At the r2SCAN meta-GGA level, an O atom (bonded to 2 Ga and 2 Zn; 2.87 Å from the defect) at interstitial H (charge -1; as H on metal; nearest metals Ga at 1.7 Å, Zn at 1.8 Å, Zn at 2.1 Å, Zn at 3.3 Å and Ga at 3.7 Å) in low-density non-crystalline InGaZnO4 (mass density 5.53 g/cm³) (remark: such values missed their lab check; a learned potential made the glass; usually not the lowest form at this charge; includes a lasting rearrangement of the glass) shows a ¹⁷O quadrupole coupling constant (C_Q) of -3.14 MHz and an electric-field-gradient (EFG) asymmetry η of 0.74.